{"compound": "CuNiRhO4", "space_group": "Imma", "method": "r²SCAN+U", "Bader volume averaged over Cu sites [Å^3]": 11.4, "Bader volume averaged over Ni sites [Å^3]": 8.3, "Bader volume averaged over Rh sites [Å^3]": 10.7, "Bader volume averaged over O sites [Å^3]": 10.9}
{"compound": "CaLa3Y2Se6", "space_group": "C2/m", "method": "r²SCAN+rVV10", "volume [Å³/atom]": 26.1}
{"compound": "Tl2ThI4Br2", "space_group": "C2/m", "method": "HSE06", "theoretical VBM–CBM gap [eV]": 3.59}
{"compound": "Mn2TaGa", "space_group": "Fm-3m", "method": "r²SCAN", "bare Drude plasma energy [eV]": 3.95, "lowest-energy plasmon [eV]": 19.23, "solar absorptance α_s (opaque) [%]": 46, "luminous transmittance of a 10 nm thick film [%]": 27, "average interband ε₂ between 800 and 2500 nm": 30}
{"compound": "Sr3GaAlGe2", "space_group": "Imm2", "method": "r²SCAN", "theoretical VBM–CBM gap [eV]": 0.00}
{"compound": "BaPr2Ti3O10", "space_group": "Cmcm", "method": "r²SCAN", "m_e* along a [m₀]": 0.44, "c-axis electron effective mass [m₀]": 0.50}
{"compound": "Y5BiTe4", "space_group": "I4/mmm", "method": "r²SCAN+rVV10", "E_f [eV/atom]": -1.47}
{"compound": "Gd3Pt2Si4", "space_group": "C2/m", "method": "r²SCAN", "nearest-neighbour Pt–Si distance [Å]": 2.36, "shortest Si–Si bond length [Å]": 2.36, "nearest-neighbour Gd–Si distance [Å]": 3.10}
{"compound": "Cs2WBr4F2", "space_group": "I4/mmm", "method": "r²SCAN+U+rVV10", "hole effective mass in the ab plane [m₀]": 1.6}
{"compound": "CeFe2Al10", "space_group": "Cmcm", "method": "r²SCAN", "Bader volume averaged over Ce sites [Å^3]": 20.3, "Bader volume averaged over Fe sites [Å^3]": 24.7, "Bader volume averaged over Al sites [Å^3]": 13.3}
{"compound": "C16H16O5", "space_group": "C2", "method": "r²SCAN+rVV10", "E above hull [meV/atom]": 221, "cohesive energy per atom [eV/atom]": 4.99, "ρ_calc [g/cm³]": 1.54}
{"compound": "CsRbGa2As2O7", "space_group": "Imm2", "method": "r²SCAN", "electron density-of-states effective mass [m₀]": 2.1, "CB effective density of states at room temperature [cm^-3]": 7.8e+19, "energy of the next conduction band above the lowest one [eV]": 0.76, "hole effective mass [m₀]": 2.9, "density of states effective mass of holes [m₀]": 8.1, "VB effective density of states at room temperature [cm^-3]": 5.8e+20}